DFT results

Crystal & Space group & System & Theory & Remark & Result \\
\hline
zinc-blende Si₀.₅Ge₀.₅ & - & rhenium-on-silicon substitution (ReSi), an ordered alloy, charge +1, spin 1, about Td symmetry & HSE06 & a mean over unlike nuclei or directions & total germanium spin population -0.10 electrons; total rhenium spin population 1.90 electrons; total silicon spin population 0.20 electrons \\
hafnium oxide & #29 & tantalum-silicon pair (TaHf–SiHf), charge -2, spin 1/2, about C1 symmetry, nucleus: O with 3 Hf at 2.09 to 2.25 Å and 1 Ta at 2.21 Å, 2.21 Å from the atom with the most spin & r2SCAN on HSE06 geometries & the electron may be partly the host's own & CQ(¹⁷O) -1.76 MHz; Voronoi atomic spin population ρ 0.036 electrons \\
galena (lead sulfide) & - & bismuth-on-sulfur substitution (BiS), with the pure elements as reservoirs & rev-vdW-DF2 with HSE06 band edges & not checked against measurements & defect formation enthalpy with the Fermi energy at midgap 2.31 eV; stable charge state q at midgap EF -1 e \\
amorphous phase of In-Ga-Zn-O with 4:1:1 cation stoichiometry & - & In atom (bonded to 5 O; 3.93 Å from the defect) at interstitial H (charge -1; as a hydroxyl; nearest metals In at 2.5 Å, In at 2.5 Å, Zn at 2.5 Å, In at 2.8 Å and In at 3.0 Å) & r2SCAN & not checked against measurements; a learned potential made the glass; metals trap two of the electrons, and in HSE06 such forms are almost never as stable as charge +1; includes a lasting rearrangement of the glass; without the cell's charged background, about 0.2 eV higher per unit of positive charge; with the core hole its sign may differ & In 1s XPS binding energy shift (initial-state approximation) referenced to the mean of all In sites in the defect-free film 0.39 eV; initial-state contribution to the In 1s binding energy shift, referenced to the same atom with no defect present -0.06 eV \\
*CHCHCHC + *O → *CCHCHC + *OH on Ir(100) & - & - & r2SCAN+rVV10//rev-vdW-DF2 & not checked against measurements & energy change of the surface reaction, each species adsorbed on its own -0.34 eV \\
rutile tin dioxide & - & palladium-on-tin substitution (PdSn), charge -1, spin 1/2, about C2h symmetry & DD-PBE0 on HSE06 geometries & - & total oxygen spin population 0.33 electrons; total palladium spin population 0.65 electrons; total tin spin population 0.01 electrons \\
amorphous In-Ga-Zn oxide (In:Ga:Zn = 2:1:3) & - & O atom (bonded to 1 Ga and 3 Zn at 1.96 to 2.03 Å), defect-free, quenched sample 3 & r2SCAN with semicore states & such values missed their lab check; a learned potential made the glass & ¹⁷O QCC (C_Q) 1.39 MHz \\
HfZrO4 & Pc & Mg on Hf's site next to interstitial H, net spin 1 μB at charge 0 and 0 μB at charge -1, in a metastable form at charge 0 & HSE06 & one charge is never the lowest (negative U); such barriers missed their lab check, and real ones can be far lower & classical electron-capture energy barrier from the crossing of the configuration-coordinate curves, initial charge 0 1.42 eV \\